Simulation summary

## the aqueous equilibrium [Ru(H2O)6]²⁺ + Br⁻ ⇌ [RuBr(H2O)5]⁺ + H2O
PBE0-D3(BJ)/SMD//B3LYP-D4 with no outer waters results
remark: the same calculation in ωB97M-V/SMD missed its lab check; the method's mean absolute error on like measurements is 10.0 log units
log10 of the association constant at 25 °C: 9.5

## InGaZnO4 with an amorphous structure, Ga atom (with a share of the trapped electrons; neighbours O at 1.87, 1.89 and 1.90 Å; nearest metal Zn at 2.63 Å; 1.89 Å from the defect) at an O vacancy holding one H (charge -1; as H on metal; the missing O was bonded to 1 Ga and 3 Zn; nearest metals Zn at 1.6 Å, Zn at 1.8 Å, Ga at 1.9 Å, Zn at 2.0 Å and In at 3.4 Å)
HSE06 ΔSCF on r²SCAN geometries results
remark: not checked against measurements; a learned potential made the glass; metals trap two of the electrons, and in HSE06 such forms are almost never as stable as charge +1; without the cell's charged background, about 0.2 eV higher per unit of positive charge
Ga 2p chemical shift in binding energy, referenced to the average of all Ga sites in the defect-free film: -0.49 eV

## In-Ga-Zn oxide (amorphous, 2:1:2 metal atomic ratio), O atom (bonded to 1 In and 3 Zn; 3.38 Å from the defect) at an O vacancy (charge +2; the missing O was bonded to 1 In, 1 Ga and 1 Zn; nearest metals Zn at 2.7 Å, Zn at 2.7 Å, Ga at 2.8 Å, In at 3.1 Å and Ga at 3.6 Å)
LAK on r²SCAN geometries results
remark: such values missed their lab check; a learned potential made the glass; includes a lasting rearrangement of the glass
¹⁷O C_Q: -2.70 MHz

## AlEt3/Cu(100) (clean surface), molecular adsorption, coverage 0.99 nm⁻²
r²SCAN+rVV10 results
shortest Al-Cu bond length between adsorbate and surface: 2.47 angstrom
shortest C-Cu bond length between adsorbate and surface: 2.18 angstrom
largest change in d(Al–C) from the free to the adsorbed molecule: 0.189 angstrom
largest change in d(C–H) from the free to the adsorbed molecule: 0.013 angstrom